DFT results

WV3SeTe7 (R3m), neutral Se-on-Te antisite (site 7 of 7), 36-atom cell, from the pure elements | DFT (PBEsol) (remark: doubtful: it includes the strain energy of another functional's geometry) | formation enthalpy: -0.61 eV
RhZn2Ga intermetallic (P63/mmc), (0001) surface plane, d_slab = 4.0 Å | r2SCAN meta-GGA | calculated band gap Eg: 0.00 eV